We ran DFT-PBEsol on Sc₂GaN₃ in Pmmn and found that its theoretical band gap is 0.70 eV.
We ran DFT-r2SCAN on CaAlGa₂ in Cmcm and found that its mean atomic volume is 20.1 Å³/atom.